According to r2SCAN+rVV10, CsCl-type neptunium monotelluride has a volume per atom of 28 A^3/atom. According to r2SCAN, AgHfKS3 [P21/m] has a G-modulus of 18.0 GPa, an elastic modulus of 46.4 GPa, a Poisson's ratio σ of 0.29, a volumetric mass density of 4.97 g cm⁻³, a K of 32.0 GPa and a universal anisotropy index A^U of 4.3.